DFT results

We ran PBE+D3(BJ) on B4N3Sb in #187 and found that its average volume per atom is 12.8 Å^3/atom.
When Nb2VW3 in #65 is calculated with SevenNet-0 (machine-learned potential), the average volume per atom is 16.4 Å^3/atom.